First-principles data

[r²SCAN] monoclinic CsTaAs₂O₈ (C2/m, monoclinic) (remark: doubtful: two programs disagree under PBEsol): extinction coefficient at 193 nm = 0.796
[G0W0+BSE] thortveitite-type scandium disilicate, under 10 GPa pressure: extinction coefficient at 193 nm = 0.000